| Compound | Symmetry | System | Method | Remark | Result |
|---|---|---|---|---|---|
| wurtzite GaN | P63mc | Zn on Ga's site next to interstitial H, charge 0, C3v symmetry, local vibrational mode: the highest of 3, mainly a stretch of N-H | r²SCAN | - | anharmonic fundamental wavenumber (along this mode alone) 3387 cm-1; anharmonic first-overtone wavenumber 6667 cm-1; anharmonic fundamental wavenumber (with D in place of H) 2487 cm-1; anharmonic H/D wavenumber ratio 1.362; anharmonic change of the wavenumber (from the harmonic one) -3.5 % |
| gas-phase reaction Hf(NMe2)3(hfac) → Hf(NMe2)3 + hfac | - | hfac: hexafluoroacetylacetonato | a collision-limit estimate on r²SCAN-D4//PBE0-D3(BJ) | not checked against measurements | log10 of an upper bound on the high-pressure rate constant in s⁻¹ (200 °C) -37.9; log10 of an upper bound on the high-pressure rate constant in s⁻¹ (300 °C) -27.5; log10 of an upper bound on the high-pressure rate constant in s⁻¹ (400 °C) -20.2 |
| gas-phase reaction CH2CHOH → C2H2 + H2O | - | - | transition-state theory on PBE0-D3(BJ) with Lindemann falloff | the same calculation in ωB97M-V missed its lab check on main-group rates | log10 of the rate constant in s⁻¹ (300 °C, in 100 Pa of N2) -16.6 |
| formation of TaI4 and HI from TaI5 and a free H atom via gas-phase abstraction | - | - | PW6B95-D3(BJ)//ωB97X-D3(BJ) | the same calculation in ωB97M-V missed its lab check on activation energies; strong spin-orbit coupling is left out | activation enthalpy at 298 K (from separated reactants, doublet path) -7.6 kJ/mol |
| Ir(cyclo[CH2CHCHCHCHCH])(EtCp) adsorbed on Ir(111) | - | - | r²SCAN+rVV10//rev-vdW-DF2 | the same calculation in rev-vdW-DF2 missed its lab check | formation energy (against Ir(s), CH4(g) and H2(g)) 11.86 eV |
| Zn_i in amorphous MgAl2O4 | - | ensemble mean over amorphous models, lowest-energy site in each | PBEsol on r²SCAN geometries | not checked against measurements; a learned potential made the glass | transition level above valence band (+2/0) 2.50 eV |
| ZrCp(NMe2)3 adsorbed on Mo(110), with half a layer of O in threefold hollows (2×1) | - | coverage 0.89 per nm², reacted: split into ZrC9H17N2 (on Mo and O) and C2H6N (on Mo), 1 Zr-N bond opened | rev-vdW-DF2 | not checked against measurements; other products may be lower | reactive adsorption energy from the gas (negative if exothermic) -2.90 eV |
| amorphous-phase In2O3 | - | O atom (bonded to 3 In; 3.91 Å from the defect) at interstitial H (charge -1; as a hydroxyl; nearest metals In at 2.6 Å, In at 2.6 Å, In at 2.8 Å, In at 2.9 Å and In at 3.0 Å) | r²SCAN | not checked against measurements; a learned potential made the glass; it may ionize in a larger cell; metals trap two of the electrons, and in HSE06 such forms are almost never as stable as charge +1; includes a lasting rearrangement of the glass; without the cell's charged background, about 0.2 eV higher per unit of positive charge; with the core hole its sign may differ | initial-state O 1s binding-energy shift (relative to its element's mean in the defect-free film) 0.22 eV; initial-state O 1s binding-energy shift (relative to the same atom without the defect) 0.09 eV |